Calculations on Zn2SSe (space group P-4m2, no. 115) (-0.8% biaxial strain in the (001) plane) with HSE06@PBE yield a calculated band gap of 2.74 eV.
With SevenNet-l3i5 (machine-learned potential), we obtain for SnGe7 (space group P-43m, no. 215) an atomic volume of 25.0 Å³/atom.